We ran HSE06 on r2SCAN geometries on a Ga atom (bonded to 4 O; 2.06 Å from the defect) at an O vacancy (charge +2; the missing O was bonded to 1 In, 1 Ga and 1 Zn; nearest metals Ga at 2.1 Å, In at 2.4 Å, Zn at 2.4 Å, Zn at 2.8 Å and In at 3.2 Å) in a-InGaZnO$_4$ (low density, 5.24 g/cc) (remark: such values missed their lab check; a learned potential made the glass) and found that its gallium-71 quadrupolar coupling C_Q is -19.0 MHz.